## hexagonal ordered LiMg1.5Hg1.5 [P63/mcm, #193]
r²SCAN+rVV10 results
volume: 19.5 Å³/atom

## hexagonal TaSeS [P63mc, #186]
r²SCAN, from the optical spectrum results
plasma energy of the free electrons: 2.97 eV

## trigonal Ca2MgTl3 [P-3m1, #164]
DFT-r2SCAN results
volume: 27.0 Å³/atom

## rhombohedral NaAcS2 [R-3m, #166]
a calculation of effective masses (r²SCAN on HSE06's structure, without spin-orbit coupling) results
mean hole mass: 1.77 mₑ
density-of-states mass of the electrons: 1.44 mₑ
electron mass in the lightest direction: 0.60 mₑ
electron mass in the heaviest direction: 0.63 mₑ
electrons' distance to the next band at their edge: 2.42 eV
density-of-states mass of the holes: 7.80 mₑ

## orthorhombic KCd2SnBi [Cmcm, #63], no spin
DFT-r2SCAN results
formation energy: -0.21 eV/atom

## tetragonal TlCl3 [I4/mmm, #139]
r²SCAN+rVV10 results
formation energy: -0.84 eV/atom
experiment: TlCl3 (CrCl3 type): formation enthalpy -315 kJ/mol

## hexagonal Li2BC [P63/mmc, #194]
r²SCAN+rVV10 results
least plasma energy over polarisations: 2.73 eV
share of sunlight that a flat surface absorbs: 39 %
plasmonic quality −ε1/ε2 at 633 nm: 5.37
reflectance at 633 nm: 66 %

## monoclinic HfSe3 [P21/m, #11]
r²SCAN+D4 results
volume: 23.9 Å³/atom